Formula & Symmetry & Functional & Result \\
\hline
C$_{18}$H$_{18}$N$_8$NiO$_2$ & P$\bar{1}$ & r2SCAN+rVV10 & average Bader charge of Ni 1.33 e; average Bader charge of C 0.56 e; average Bader charge of O -1.19 e; average Bader charge of N -1.41 e; average Bader charge of H 0.13 e \\
Sc$_6$NS$_2$ & P2$_1$/c & r2SCAN & average Bader charge of Sc 0.96 e; average Bader charge of N -2.02 e; average Bader charge of S -1.87 e \\
Al$_2$Ni$_4$Y$_2$La & C2/m & r2SCAN & average Bader charge of La 1.35 e; average Bader charge of Y 1.52 e; average Bader charge of Ni -1.54 e; average Bader charge of Al 0.88 e \\
Rh$_7$La$_4$Sb$_6$ & Im$\bar{3}$m & r2SCAN & average Bader charge of La 1.54 e; average Bader charge of Rh -0.66 e; average Bader charge of Sb -0.26 e \\
La$_4$Si$_2$O$_7$S$_3$ & I4$_1$/amd & r2SCAN & average Bader charge of La 2.11 e; average Bader charge of Si 3.31 e; average Bader charge of O -1.59 e; average Bader charge of S -1.30 e \\
NiTa$_4$B & P4/mcc & r2SCAN & average Bader charge of Ta 0.68 e; average Bader charge of Ni -1.20 e; average Bader charge of B -1.53 e \\
TiCoRh4Zn2 & P4/mmm & r2SCAN & average Bader charge of Ti 1.56 e; average Bader charge of Co 0.49 e; average Bader charge of Rh -0.69 e; average Bader charge of Zn 0.35 e \\
Ru$_3$MgLa$_2$Sr$_2$O$_{12}$ & P1 & r2SCAN & average Bader charge of Sr 1.62 e; average Bader charge of La 2.16 e; average Bader charge of Mg 1.76 e; average Bader charge of Ru 1.82 e; average Bader charge of O -1.23 e \\